Relaxed structures from a DFT study of an ordered monolayer of the aminosilane C15H33NSi (O-H* + R-SiMe2(NMe2) → O-SiMe2R* + HNMe2, R = undec-10-enyl) on hydroxylated α-Al2O3(0001), with 15.3 bridging OH per nm²

They can include metastable forms, forms that only their symmetry keeps from distorting, and reference structures, such as a clean host or a free molecule. Many lattices were held, and may come from another functional. Learned potentials proposed many of the starting structures, and made any amorphous part.

A free molecule (15 C, 33 H, 1 N and 1 Si atoms), relaxed in rev-vdW-DF2:
50
pbc="F F F"
C 1.713 1.078 -5.994
N 1.146 0.224 -4.963
C 2.008 -0.907 -4.661
Si -0.585 0.07 -4.789
C -1.348 1.786 -4.896
C -1.353 -1.024 -6.122
C -0.943 -0.697 -3.105
C -0.38 0.072 -1.902
C -0.685 -0.595 -0.559
C -0.159 0.18 0.649
C -0.485 -0.489 1.984
C 0.025 0.283 3.2
C -0.317 -0.39 4.529
C 0.196 0.375 5.749
C -0.152 -0.313 7.079
C 0.312 0.464 8.273
C 1.195 0.032 9.175
H 1.845 0.551 -6.966
H 1.075 1.956 -6.168
H 2.711 1.444 -5.685
H 1.596 -1.503 -3.834
H 2.153 -1.585 -5.531
H 3.01 -0.554 -4.352
H -0.859 2.491 -4.206
H -2.416 1.733 -4.626
H -1.291 2.208 -5.912
H -1.163 -0.62 -7.13
H -2.446 -1.105 -5.999
H -0.939 -2.045 -6.089
H -2.043 -0.78 -3.012
H -0.575 -1.741 -3.088
H 0.714 0.19 -2.013
H -0.792 1.099 -1.894
H -0.255 -1.616 -0.556
H -1.78 -0.727 -0.46
H 0.937 0.304 0.558
H -0.584 1.202 0.639
H -1.581 -0.617 2.068
H -0.057 -1.509 1.995
H 1.122 0.405 3.124
H -0.398 1.306 3.189
H -1.414 -0.508 4.607
H 0.102 -1.414 4.538
H -0.225 1.398 5.746
H 1.293 0.494 5.681
H 0.287 -1.326 7.1
H -1.25 -0.441 7.128
H -0.11 1.472 8.38
H 1.64 -0.964 9.102
H 1.505 0.652 10.019

A free molecule (15 C, 33 H, 1 N and 1 Si atoms), relaxed in rev-vdW-DF2:
50
pbc="F F F"
C -1.943 0.03 6.054
N -0.555 -0.397 5.973
C 0.031 -0.56 7.294
Si 0.445 0.067 4.618
C 0.963 1.881 4.695
C 1.992 -1 4.631
C -0.532 -0.228 3.029
C 0.266 0.04 1.743
C -0.542 -0.195 0.465
C 0.243 0.096 -0.813
C -0.561 -0.141 -2.091
C 0.223 0.157 -3.369
C -0.584 -0.076 -4.646
C 0.204 0.213 -5.923
C -0.613 -0.028 -7.201
C 0.149 0.299 -8.448
C 0.449 -0.569 -9.417
H -2.542 -0.714 6.613
H -2.384 0.126 5.051
H -2.062 1.005 6.576
H 0.028 0.383 7.884
H -0.535 -1.31 7.878
H 1.07 -0.911 7.221
H 1.63 2.153 3.861
H 0.087 2.55 4.653
H 1.502 2.098 5.632
H 1.738 -2.072 4.634
H 2.597 -0.797 3.732
H 2.636 -0.8 5.502
H -1.435 0.411 3.027
H -0.897 -1.272 3.033
H 0.636 1.083 1.742
H 1.166 -0.601 1.717
H -1.451 0.436 0.49
H -0.898 -1.243 0.449
H 1.155 -0.531 -0.833
H 0.595 1.145 -0.793
H -0.909 -1.191 -2.113
H -1.474 0.483 -2.069
H 0.575 1.205 -3.345
H 1.135 -0.47 -3.393
H -0.941 -1.123 -4.666
H -1.492 0.556 -4.625
H 0.558 1.26 -5.908
H 1.111 -0.418 -5.952
H -1.526 0.596 -7.153
H -0.95 -1.079 -7.235
H 0.492 1.338 -8.54
H 0.129 -1.613 -9.362
H 1.02 -0.272 -10.298

A free molecule (15 C, 33 H, 1 N and 1 Si atoms), relaxed in rev-vdW-DF2:
50
pbc="F F F"
C -1.487 1.56 -4.629
N -1.125 0.171 -4.86
C -2.048 -0.491 -5.766
Si 0.549 -0.312 -4.746
C 0.636 -2.186 -4.859
C 1.617 0.436 -6.111
C 1.215 0.277 -3.082
C 0.404 -0.179 -1.862
C 0.957 0.337 -0.532
C 0.155 -0.128 0.683
C 0.705 0.392 2.011
C -0.089 -0.082 3.229
C 0.463 0.439 4.556
C -0.332 -0.039 5.772
C 0.226 0.491 7.089
C -0.496 0.067 8.335
C -1.572 -0.722 8.4
H -0.803 2.026 -3.904
H -1.466 2.171 -5.559
H -2.512 1.63 -4.216
H -3.079 -0.446 -5.367
H -1.783 -1.551 -5.886
H -2.069 -0.025 -6.777
H 0.398 -2.557 -5.868
H 1.659 -2.522 -4.623
H -0.05 -2.671 -4.147
H 2.668 0.115 -6.023
H 1.26 0.134 -7.109
H 1.603 1.538 -6.071
H 2.257 -0.088 -2.997
H 1.298 1.381 -3.087
H 0.367 -1.284 -1.831
H -0.646 0.15 -1.972
H 2.01 0.011 -0.424
H 0.982 1.443 -0.555
H 0.134 -1.234 0.705
H -0.898 0.195 0.57
H 0.719 1.499 1.993
H 1.76 0.076 2.118
H -1.144 0.234 3.123
H -0.102 -1.188 3.248
H 0.474 1.546 4.537
H 1.518 0.124 4.661
H -0.338 -1.144 5.791
H -1.386 0.274 5.665
H 0.25 1.599 7.059
H 1.29 0.195 7.184
H -0.078 0.458 9.271
H -2.028 -0.975 9.358
H -2.038 -1.146 7.508

A free molecule (15 C, 33 H, 1 N and 1 Si atoms), relaxed in rev-vdW-DF2:
50
pbc="F F F"
C 0.076 -0.585 -7.224
N -0.507 -0.239 -5.939
C -1.822 0.364 -6.089
Si 0.49 0.173 -4.566
C 1.066 1.97 -4.614
C 1.999 -0.946 -4.568
C -0.53 -0.099 -3
C 0.267 0.014 -1.691
C -0.594 -0.172 -0.439
C 0.193 -0.06 0.867
C -0.67 -0.234 2.117
C 0.115 -0.097 3.421
C -0.748 -0.256 4.673
C 0.039 -0.1 5.974
C -0.834 -0.257 7.216
C -0.14 -0.108 8.539
C 1.157 0.144 8.732
H 1.052 -1.072 -7.094
H 0.219 0.3 -7.883
H -0.58 -1.291 -7.767
H -2.269 0.578 -5.108
H -1.796 1.313 -6.669
H -2.504 -0.325 -6.622
H 0.21 2.666 -4.608
H 1.652 2.172 -5.526
H 1.704 2.221 -3.751
H 1.713 -2.01 -4.583
H 2.596 -0.771 -3.658
H 2.66 -0.756 -5.428
H -1.004 -1.096 -3.064
H -1.36 0.631 -2.975
H 1.077 -0.738 -1.679
H 0.766 0.999 -1.635
H -1.093 -1.158 -0.487
H -1.406 0.581 -0.444
H 0.696 0.924 0.907
H 1.001 -0.816 0.872
H -1.486 0.513 2.103
H -1.162 -1.224 2.087
H 0.928 -0.847 3.44
H 0.612 0.892 3.445
H -1.238 -1.248 4.655
H -1.566 0.489 4.648
H 0.855 -0.846 5.999
H 0.527 0.892 5.988
H -1.666 0.474 7.174
H -1.334 -1.245 7.192
H -0.786 -0.223 9.418
H 1.57 0.236 9.738
H 1.857 0.271 7.903

A slab (21 Al, 26 C, 61 H, 36 O and 2 Si atoms), relaxed in rev-vdW-DF2 with the first 15 atoms held:
146
Lattice="2.6948 7.7793 0 -5.3896 6.2234 0 0 0 42" pbc="T T F"
Al -0.897 4.668 1
Al -5.389 6.224 1
Al -1.796 9.335 1
O -0.621 3.009 1.137
O -2.472 5.258 1.137
O 0.401 5.737 1.137
O -4.091 7.293 1.137
O -1.519 7.677 1.137
O 1.121 8.369 1.137
O -3.37 9.925 1.137
O -0.498 10.404 1.137
O -2.417 12.344 1.137
Al 0.899 2.594 2.002
Al -3.592 4.149 2.002
Al 0.001 7.261 2.002
Al -1.796 2.074 2.299
Al -2.696 6.744 2.3
Al -3.591 11.412 2.298
O -0.214 1.621 3.303
O -2.194 3.671 3.287
O 0.621 4.044 3.292
O -3.875 5.603 3.307
O -1.116 6.293 3.301
O 1.404 6.781 3.292
O -3.089 8.336 3.297
O -0.284 8.71 3.306
O -2.016 10.963 3.301
Al 0 0 4.191
Al -0.894 4.666 4.159
Al -1.798 9.343 4.189
Al -3.592 4.156 4.639
Al -0.002 7.259 4.64
Al -4.485 8.813 4.64
O -0.637 3.234 5.474
O -2.285 5.149 5.505
O 0.248 5.631 5.486
O -4.261 7.2 5.534
O -1.539 7.896 5.525
O 1.318 8.241 5.497
O -3.178 9.8 5.507
O -0.683 10.301 5.492
O -2.416 12.567 5.529
Al 0.899 9.846 6.383
Al -3.563 11.406 6.447
Al -2.68 6.749 6.485
Al -0.886 4.689 6.725
Al 0.001 0.01 6.808
Al -1.836 9.302 6.805
O 0.656 4.161 7.536
O -0.419 1.597 7.622
H 0.334 2.235 7.624
O -1.24 6.223 7.608
H -0.515 6.889 7.611
O -0.229 8.877 7.55
O -2.094 3.633 7.679
O -3.827 5.905 7.687
O -2.194 10.853 7.661
H -1.341 11.334 7.653
O 1.644 6.669 7.82
O -2.866 8.251 7.902
H -3.427 5.082 8.022
H -1.724 3.302 8.52
H 0.804 4.351 8.477
H -0.026 8.979 8.493
Si 1.674 6.618 9.499
Si -2.874 8.143 9.586
H -0.361 5.111 9.675
H -2.221 5.674 9.773
H 1.268 9.093 9.793
H -1.1 9.995 9.821
H 0.095 2.66 9.912
H -0.186 8.084 10.029
H -1.498 11.804 9.961
H 1.153 4.288 10.155
C 0.609 5.234 10.163
H -4.18 5.735 10.199
C 0.885 8.155 10.205
C -2.17 6.588 10.364
H -4.977 7.266 10.416
C -1.872 9.503 10.419
C -2.078 12.626 10.39
C -4.565 8.274 10.465
H -1.134 6.746 10.661
H -2.541 10.284 10.78
H 0.402 5.45 11.223
H -2.721 6.436 11.297
H 1.012 8.19 11.302
H -1.387 9.078 11.311
C -2.242 12.443 11.916
C 0.79 2.495 11.953
H 0.979 3.577 12.03
H -3.033 11.707 12.151
H -0.251 2.363 12.315
H -0.662 11.006 12.293
H -2.83 4.899 12.43
H -2.602 13.392 12.358
H -2.609 8.178 12.63
C -0.974 12.001 12.662
C -3.656 8.042 12.95
H -3.825 6.952 12.978
C -1.157 11.954 14.18
H -3.818 9.699 14.341
C -3.779 8.592 14.372
H -1.964 11.241 14.442
H -1.736 4.423 14.533
H -4.197 5.167 14.534
H -2.294 2.753 14.678
H 0.656 2.042 14.828
H -1.663 8.527 14.782
C -2.567 3.799 14.92
H -2.523 7.047 15.222
C -2.6 8.153 15.242
C -2.645 3.976 16.437
H -0.503 4.146 16.64
H -2.904 5.029 16.661
C -2.666 8.625 16.692
H -2.77 9.728 16.715
H -0.777 11.145 16.847
H -1.131 2.538 17.02
H -0.526 8.59 17.006
C -1.337 3.62 17.145
H -3.579 8.224 17.171
H -1.353 7.103 17.48
C -1.44 8.207 17.502
C -1.315 3.976 18.632
H 0.855 4.073 18.703
H -1.513 5.058 18.749
C -1.462 8.68 18.955
H -1.46 9.786 18.988
H -2.131 3.454 19.164
H 0.165 2.537 19.258
C 0.029 3.637 19.295
H 0.674 8.4 19.284
H -2.408 8.363 19.434
H -0.337 7.025 19.752
C -0.283 8.131 19.768
H -3.478 11.472 20.54
C 0.129 4.11 20.713
C 1.099 4.897 21.185
C -0.276 8.587 21.196
H -0.908 1.261 21.385
H -0.672 3.782 21.387
H -1.244 8.555 21.714
C 0.804 9 21.864
H 1.119 5.229 22.225
H 0.753 9.302 22.912

A slab (21 Al, 26 C, 61 H, 36 O and 2 Si atoms), relaxed in rev-vdW-DF2 with the first 15 atoms held:
146
Lattice="2.6948 7.7793 0 -5.3896 6.2234 0 0 0 42" pbc="T T F"
Al -0.897 4.668 1
Al -5.389 6.224 1
Al -1.796 9.335 1
O -0.621 3.009 1.137
O -2.472 5.258 1.137
O 0.401 5.737 1.137
O -4.091 7.293 1.137
O -1.519 7.677 1.137
O 1.121 8.369 1.137
O -3.37 9.925 1.137
O -0.498 10.404 1.137
O -2.417 12.344 1.137
Al 0.899 2.594 2.002
Al -3.592 4.149 2.002
Al 0.001 7.261 2.002
Al -1.796 2.076 2.301
Al 1.797 5.186 2.3
Al -2.694 6.744 2.299
O -0.217 1.626 3.302
O -2.189 3.668 3.297
O 0.614 4.042 3.305
O -3.87 5.602 3.294
O -1.119 6.295 3.305
O 1.399 6.78 3.286
O -3.09 8.339 3.295
O -0.283 8.714 3.305
O -2.011 10.957 3.301
Al -0.899 4.673 4.19
Al -1.797 9.337 4.187
Al -2.693 13.999 4.165
Al 0.897 2.594 4.642
Al -3.586 4.147 4.637
Al -0.004 7.261 4.641
O -0.636 3.228 5.533
O -2.282 5.128 5.511
O 0.223 5.624 5.487
O -4.251 7.193 5.498
O -1.531 7.911 5.522
O 1.312 8.253 5.489
O -3.18 9.812 5.504
O -0.668 10.31 5.522
O -2.42 12.57 5.479
Al -2.672 6.739 6.439
Al -3.589 11.417 6.41
Al 0.91 9.836 6.451
Al -0.002 0.017 6.743
Al -0.914 4.654 6.803
Al -1.821 9.359 6.799
O -0.386 1.55 7.621
H 0.339 2.217 7.635
O 0.675 4.201 7.595
O -3.834 5.751 7.565
O -1.286 6.222 7.605
H -0.527 6.849 7.644
O -0.247 8.9 7.594
O -2.189 10.927 7.649
H -1.444 11.572 7.619
O 1.547 6.689 7.663
O -2.897 8.283 7.835
O -1.936 3.584 7.919
H 0.828 4.418 8.528
H -3.688 5.928 8.507
H 1.925 6.371 8.503
H -0.036 9.067 8.527
Si -2.866 8.2 9.506
Si -1.963 3.559 9.594
H -0.452 7.457 9.623
H -4.884 6.538 9.741
H -1.695 12.065 9.746
H 1.172 8.802 9.905
H -0.046 5.189 9.995
H -1.591 6.205 9.989
H 0.209 1.976 10.081
C -1.397 7.26 10.132
C -4.428 7.423 10.189
C -3.447 4.463 10.274
H -3.251 5.533 10.32
H -3.422 10.597 10.322
C 0.678 9.63 10.426
H -1.761 10.167 10.37
C -0.506 4.352 10.542
H 0.269 3.59 10.636
C -2.753 9.761 10.565
H -0.325 9.312 10.705
H -1.262 7.449 11.204
H -3.579 4.154 11.318
H -4.3 7.23 11.269
H -1.471 1.983 11.378
H 0.473 6.542 11.757
C -0.826 4.835 11.982
H -1.792 5.365 12.031
C -2.863 9.421 12.082
H -2.556 8.382 12.293
H -3.918 9.472 12.409
C 0.27 5.764 12.516
H 1.208 5.205 12.612
H -2.185 11.398 12.584
H -0.932 3.959 12.654
H -0.933 10.164 12.659
C -1.991 10.363 12.915
H 1.001 8.315 13.407
H -0.999 6.948 13.839
C -0.005 6.456 13.853
H 2.076 7.024 13.941
C 1.09 7.49 14.142
H -3.805 4.487 14.379
C -2.107 10.364 14.44
H -0.046 5.707 14.669
H -3.119 10.69 14.749
H -0.045 10.913 14.734
H -1.961 9.348 14.856
H -0.536 2.117 15.044
C -1.043 11.331 14.972
H -4.869 6.986 15.454
C 1.112 8.069 15.555
C -0.422 1.267 15.747
H 0.152 8.572 15.78
H -2.794 5.824 16.051
H 1.203 7.244 16.289
H -1.683 4.503 16.404
C -1.068 11.72 16.449
H 0.859 3.596 16.663
C -2.646 4.952 16.72
H -2.051 12.16 16.709
H -3.55 8.372 16.938
H -0.947 10.828 17.093
C -0.269 1.801 17.171
C -4.43 8.933 17.317
H -1.18 2.35 17.474
H -1.565 7.349 17.632
H -0.451 5.983 17.81
H -0.18 0.951 17.874
C -2.497 5.45 18.155
C -1.344 6.462 18.256
H 1.608 5.202 18.378
H -3.438 5.914 18.505
C -4.156 9.366 18.726
H -2.297 4.597 18.831
C -3.846 10.608 19.103
H -1.08 8.997 19.366
H -4.196 8.574 19.486
C -1.011 6.895 19.65
C -0.899 8.163 20.052
H -3.638 10.86 20.145
H -0.831 6.085 20.369
H -0.635 8.419 21.081

A slab (21 Al, 26 C, 61 H, 36 O and 2 Si atoms), relaxed in rev-vdW-DF2 with the first 15 atoms held:
146
Lattice="2.6948 7.7793 0 -5.3896 6.2234 0 0 0 42" pbc="T T F"
Al -0.897 4.668 1
Al -5.389 6.224 1
Al -1.796 9.335 1
O -0.621 3.009 1.137
O -2.472 5.258 1.137
O 0.401 5.737 1.137
O -4.091 7.293 1.137
O -1.519 7.677 1.137
O 1.121 8.369 1.137
O -3.37 9.925 1.137
O -0.498 10.404 1.137
O -2.417 12.344 1.137
Al 0.899 2.594 2.002
Al -3.592 4.149 2.002
Al 0.001 7.261 2.002
Al -1.797 2.076 2.301
Al 1.797 5.186 2.299
Al -2.694 6.744 2.299
O -0.216 1.625 3.303
O -2.191 3.671 3.297
O 0.615 4.042 3.304
O -3.87 5.603 3.295
O -1.121 6.295 3.304
O 1.399 6.78 3.286
O -3.09 8.336 3.294
O -0.285 8.712 3.305
O -2.012 10.958 3.3
Al -0.898 4.674 4.188
Al -1.799 9.336 4.187
Al -2.693 13.999 4.166
Al 0.897 2.592 4.642
Al -3.585 4.149 4.637
Al -0.008 7.261 4.641
O -0.648 3.229 5.515
O -2.289 5.136 5.525
O 0.216 5.628 5.485
O -4.248 7.196 5.511
O -1.529 7.904 5.534
O 1.312 8.25 5.486
O -3.172 9.805 5.497
O -0.669 10.304 5.512
O -2.417 12.573 5.48
Al 0.902 9.837 6.437
Al -3.587 11.413 6.393
Al -2.671 6.741 6.471
Al -0.01 0.017 6.747
Al -0.926 4.653 6.797
Al -1.807 9.357 6.801
O 0.678 4.167 7.528
O -0.391 1.568 7.604
H 0.334 2.237 7.587
O -3.851 5.771 7.605
O -0.233 8.885 7.596
O -2.181 10.933 7.627
H -1.432 11.575 7.624
O -1.285 6.204 7.655
O 1.547 6.678 7.668
H -0.529 6.836 7.683
O -2.004 3.577 7.882
O -2.835 8.274 7.874
H 0.845 4.348 8.465
H -3.743 6.031 8.535
H 1.961 6.348 8.488
H -0.002 9.052 8.525
Si -1.924 3.557 9.557
H -0.124 5.304 9.64
Si -2.791 8.256 9.552
H 0.211 1.861 9.687
H -3.205 10.754 9.807
H -0.388 7.473 9.854
H -4.658 6.464 9.977
H 1.133 8.773 9.993
H 0.467 3.673 10.095
C -0.365 4.368 10.154
C -4.388 7.509 10.159
H -3.005 5.575 10.315
H -1.552 12.136 10.312
C -1.342 7.401 10.384
C -2.728 9.96 10.394
H -1.672 10.237 10.354
H -1.523 6.345 10.55
C 0.768 9.679 10.488
C -3.191 4.529 10.56
H -0.2 9.471 10.943
H -0.479 4.603 11.22
H -4.446 7.65 11.248
H -1.238 2.079 11.33
H -1.217 7.86 11.379
H 1.212 5.711 11.51
C -3.205 10.04 11.867
H -4.099 9.416 12.041
C -2.974 4.381 12.096
H -1.922 4.154 12.343
C -3.544 11.475 12.288
H -2.634 12.083 12.307
H -4.353 6 12.443
H -2.664 6.464 12.521
H -2.429 9.625 12.541
H -0.847 11.296 12.482
C -3.371 5.67 12.822
H -0.059 7.123 13.111
C 1.145 5.411 13.637
H 1.589 7.522 13.595
H 0.257 4.749 13.696
C 0.729 6.869 13.847
H -4.624 7.468 14.211
C -3.457 5.667 14.347
H -2.914 7.745 14.524
H -3.57 11.31 14.455
H -4.253 4.974 14.684
H -0.928 8.968 14.702
H -2.514 5.306 14.801
C -3.766 7.095 14.807
H 0.778 9.309 15.015
C 0.248 7.23 15.25
C -0.086 8.716 15.379
H -0.633 6.618 15.524
H 0.091 2.836 15.872
H 1.038 6.973 15.983
H -3.594 9.421 16.139
C -4.087 7.326 16.283
H -1.481 10.996 16.308
H -2.421 3.381 16.46
C -4.431 8.799 16.512
H -4.939 6.688 16.589
C -0.42 9.157 16.804
H -3.232 7.025 16.918
C -0.615 10.675 16.915
H -1.325 8.633 17.164
H -0.681 4.641 17.478
H 1.043 5.045 17.494
H 0.4 8.847 17.48
C 0.655 2.986 17.952
C 0.262 4.47 18.03
H -2.447 12.436 18.066
C -0.765 11.168 18.322
H -0.155 2.359 18.369
H -3.844 9.033 18.585
C -1.694 12.028 18.746
H -0.021 10.795 19.04
H -1.797 5.859 19.279
C 0.139 5.005 19.423
H -1.733 12.367 19.783
C -0.914 5.675 19.898
H 1.005 4.831 20.075
H -0.938 6.054 20.922

A slab (28 Al, 26 C, 64 H, 48 O and 2 Si atoms), relaxed in rev-vdW-DF2 with the first 20 atoms held:
168
Lattice="-8.9827 3.1117 0 -2.6948 -7.7793 0 0 0 42" pbc="T T F"
Al -3.592 -3.111 1
Al -8.084 -1.556 1
Al 0.001 0 1
Al -4.49 1.556 1
O -4.269 -7.189 1.137
O -8.76 -5.633 1.137
O -5.887 -5.154 1.137
O -3.316 -4.77 1.137
O -10.379 -3.598 1.137
O -7.807 -3.214 1.137
O -5.167 -2.522 1.137
O -2.294 -2.043 1.137
O -9.658 -0.966 1.137
O -6.785 -0.487 1.137
O -4.214 -0.102 1.137
O -8.705 1.453 1.137
Al -1.796 -5.186 2.002
Al -6.287 -3.63 2.002
Al -2.694 -0.518 2.002
Al -7.185 1.038 2.002
Al -4.49 -5.705 2.298
Al -8.983 -4.149 2.301
Al -5.391 -1.037 2.301
Al -9.878 0.521 2.303
O -2.916 -6.157 3.296
O -7.404 -4.598 3.293
O -4.889 -4.104 3.293
O -2.072 -3.731 3.292
O -9.377 -2.559 3.297
O -6.57 -2.176 3.303
O -3.81 -1.49 3.3
O -1.294 -0.997 3.301
O -8.298 0.067 3.316
O -5.79 0.55 3.296
O -2.974 0.933 3.296
O -7.475 2.483 3.304
Al -2.696 -7.776 4.194
Al -3.585 -3.113 4.166
Al -8.084 -1.562 4.194
Al -4.495 1.554 4.167
Al -6.283 -3.626 4.635
Al -10.776 -2.076 4.635
Al -2.698 -0.513 4.64
Al -7.194 1.031 4.654
O -8.57 -5.739 5.472
O -6.066 -5.261 5.483
O -3.322 -4.539 5.468
O -10.574 -3.711 5.488
O -7.788 -2.99 5.521
O -4.996 -2.617 5.522
O -2.464 -2.135 5.509
O -9.46 -1.088 5.495
O -6.959 -0.608 5.544
O -4.219 0.119 5.496
O -1.392 0.468 5.525
O -8.733 1.671 5.54
Al -4.481 -5.7 6.413
Al -8.987 -4.148 6.405
Al -9.87 0.49 6.444
Al -5.381 -1.026 6.473
Al -7.201 -6.197 6.747
Al -3.609 -3.083 6.743
Al -8.077 -1.55 6.813
Al -0.034 0.008 6.824
O -5.658 -6.682 7.6
O -10.116 -5.137 7.56
O -4.756 -4.209 7.609
H -6.819 -4.065 7.649
O -2.068 -3.567 7.565
O -9.278 -2.664 7.619
O -5.657 0.473 7.626
O -3.091 -6.195 7.665
H -2.313 -5.587 7.658
O -7.598 -4.667 7.656
O -3.991 -1.556 7.666
H -3.259 -0.892 7.667
O -8.507 0.002 7.664
H -7.756 0.643 7.67
O -6.603 -1.963 7.883
O -1.085 -1.039 7.939
H -5.497 -6.447 8.528
H -9.877 -5.048 8.493
H -4.417 -4.494 8.476
H -1.92 -3.363 8.501
H -9.007 -2.949 8.508
H -5.382 0.23 8.526
Si -6.514 -2.073 9.556
Si -1.018 -0.985 9.608
H -6.263 -4.567 9.653
H -8.579 -0.79 9.942
H -4.379 -0.792 9.928
H -1.435 -3.415 9.953
H -7.578 1.408 9.964
H -4.009 -6.321 10.09
H -2.948 -2.488 10.073
H -10.494 -4.602 10.234
H -4.791 -3.71 10.171
C -5.895 -3.724 10.258
H -8.955 -2.498 10.293
H -2.903 0.627 10.283
C -1.884 -2.496 10.375
C -8.179 -1.717 10.37
C -5.38 -0.801 10.38
H -5.789 0.223 10.409
C -1.814 0.531 10.416
C -8.26 2.179 10.354
H -7.516 -5.667 11.251
H -8.005 -1.56 11.45
H -5.257 -1.109 11.435
H -8.343 2.018 11.443
H -1.942 -4.84 11.547
H -1.651 0.438 11.506
H -8.439 -4.208 11.63
C -6.263 -3.985 11.734
C -7.551 -4.793 11.929
C -1.791 -2.722 11.897
H -3.458 -4.087 12.036
H -5.449 -4.571 12.201
C -2.373 -4.097 12.247
H -9.717 0.429 12.224
H -6.318 -3.045 12.318
H -2.322 -1.925 12.452
H -6.009 0.683 12.763
H -2.395 -6.659 13.048
C -7.695 -5.286 13.37
C -6.059 1.411 13.594
H -7.076 1.847 13.56
H -3.857 -5.92 13.71
H -6.716 -5.703 13.682
C -2.146 -4.606 13.671
C -2.761 -5.996 13.857
H -10.04 -1.533 13.88
H -7.886 -4.432 14.043
H -6.461 -1.232 14.097
H -2.582 -3.904 14.407
H -0.365 -0.855 14.503
C -5.843 0.66 14.91
C -6.639 -0.639 15.017
H -7.727 -0.428 15.038
H -4.767 0.407 14.989
C -2.486 -6.666 15.204
H -6.37 -3.366 15.177
H -10.384 -3.759 15.301
H -1.661 0.037 15.311
C -0.577 -0.19 15.365
H -6.057 1.319 15.773
H -1.042 -2.854 15.948
H -2.746 -5.975 16.029
H -7.861 -2.91 16.027
C -6.756 -2.93 16.115
H -5.226 -5.228 16.168
C -6.247 -1.486 16.23
H -5.143 -1.511 16.314
H -8.205 1.872 16.693
C -9.27 2.168 16.663
C -1.169 -2.192 16.823
H -2.23 -1.868 16.821
C -5.596 -4.899 17.145
H -9.499 -1.749 17.217
H -6.623 -1.02 17.159
C -6.357 -3.806 17.261
H -0.445 -0.269 17.526
H -5.314 -5.503 18.01
C -9.561 -1.147 18.128
C -9.874 0.15 18.078
H -6.711 -3.501 18.255
H -0.951 -2.392 19.015
H -9.368 -1.658 19.073
